Computed values

When an O atom (bonded to 2 In and 1 Ga; 3.22 Å from the defect) at an O vacancy holding two H (charge +2; as one H on metal and a hydroxyl; the missing O was bonded to 2 In, 1 Ga and 1 Zn; nearest metals Zn at 1.9 Å, In at 2.2 Å, Ga at 2.4 Å, In at 2.6 Å and Zn at 3.2 Å) in amorphous phase of In-Ga-Zn-O with 2:1:2 cation stoichiometry is calculated with r²SCAN (remark: not checked against measurements; a learned potential made the glass; without the cell's charged background, about 0.2 eV higher per unit of positive charge; with the core hole its sign may differ), the initial-state O 1s binding-energy shift (relative to its element's mean in the defect-free film) is -0.36 eV and the initial-state O 1s binding-energy shift (relative to the same atom without the defect) is 0.10 eV. When an O atom (bonded to 1 In, 1 Ga and 1 Zn; 3.00 Å from the defect) at an O vacancy holding one H (charge -1; as H on metal; the missing O was bonded to 1 In, 1 Ga and 1 Zn; nearest metals Ga at 1.6 Å, In at 2.2 Å, Zn at 2.9 Å, In at 3.3 Å and In at 3.5 Å) in amorphous In-Ga-Zn oxide (In:Ga:Zn = 5:1:6) is calculated with r²SCAN (remark: not checked against measurements; a learned potential made the glass; it may ionize in a larger cell; metals trap two of the electrons, and in HSE06 such forms are almost never as stable as charge +1; without the cell's charged background, about 0.2 eV higher per unit of positive charge; with the core hole its sign may differ), the initial-state O 1s binding-energy shift (relative to its element's mean in the defect-free film) is 0.19 eV and the initial-state O 1s binding-energy shift (relative to the same atom without the defect) is 0.07 eV.